Computed values

Crystal	Symmetry	experiment	Functional	Result
orthorhombic yttrium gallium tantalum oxide Y₂GaTaO₇	Imma	-	r2SCAN+rVV10	density 6.83 g/cm³; energy above competing phases 54 meV/atom; cohesive energy 6.96 eV/atom
Tl3PaS4	I-43m	-	r2SCAN+rVV10	density 7.17 g/cm³; energy above competing phases 209 meV/atom; cohesive energy 4.11 eV/atom
tetragonal magnesium beryllium selenide MgBeSe₂	I4̄2d	-	r2SCAN+rVV10	density 3.76 g/cm³; energy above competing phases 53 meV/atom; cohesive energy 3.93 eV/atom
BaAcAl6	Amm2	-	r2SCAN meta-GGA	density 4.33 g/cm³; energy above competing phases 16 meV/atom; cohesive energy 3.72 eV/atom; states at Fermi level 0.48 per eV per atom
orthorhombic lithium cadmium chloride Li₂CdCl₄	Imma	-	r2SCAN+rVV10	density 3.02 g/cm³; energy above competing phases 5 meV/atom; cohesive energy 3.23 eV/atom
trigonal AlGaSeS₂	P3̄m1	-	r2SCAN+rVV10	density 3.78 g/cm³; energy above competing phases 43 meV/atom; cohesive energy 4.07 eV/atom
ZrTiGe	I4/mmm	-	r2SCAN+rVV10	density 6.47 g/cm³; energy above competing phases -40 meV/atom; cohesive energy 5.82 eV/atom; states at Fermi level 0.45 per eV per atom
PbCuI3	C2/m	-	r2SCAN+rVV10	density 5.92 g/cm³; energy above competing phases 50 meV/atom; cohesive energy 2.79 eV/atom
ErZrRu2	Fm-3m	-	r2SCAN meta-GGA	density 10.66 g/cm³; energy above competing phases 24 meV/atom; states at Fermi level 0.40 per eV per atom
BiIn11Ge12O42	P-3m1	-	r2SCAN meta-GGA	density 7.15 g/cm³; energy above competing phases 8 meV/atom; cohesive energy 4.76 eV/atom
tetragonal Ni-Pt-Zn compound NiPt₂Zn	P4/mmm	-	DFT (PBE)	density 15.26 g/cm³; energy above competing phases 18 meV/atom; cohesive energy 4.54 eV/atom; states at Fermi level 0.85 per eV per atom
tetragonal tungsten molybdenum germanide W₇Mo₂Ge	P4/nmm	-	r2SCAN meta-GGA	density 16.39 g/cm³; energy above competing phases 34 meV/atom; cohesive energy 7.10 eV/atom; states at Fermi level 0.34 per eV per atom
rhombohedral barium americium oxide BaAmO₂	R3̄m	-	r2SCAN meta-GGA	density 9.38 g/cm³; cohesive energy 5.26 eV/atom; states at Fermi level 0.674 per eV per atom
orthorhombic lanthanum ruthenium phosphide LaRu₂P	Cmcm	-	r2SCAN meta-GGA	density 8.46 g/cm³; energy above competing phases 86 meV/atom; states at Fermi level 0.45 per eV per atom
tetragonal Pt-Au-Ga compound Pt₂AuGa	P4/nmm	-	r2SCAN meta-GGA	density 17.61 g/cm³; energy above competing phases 50 meV/atom; cohesive energy 4.79 eV/atom; states at Fermi level 0.28 per eV per atom
orthorhombic calcium titanate	-	density 4020 kg/m³ (perovskite)	r2SCAN+rVV10	density 4.08 g/cm³; energy above competing phases -41 meV/atom; cohesive energy 6.65 eV/atom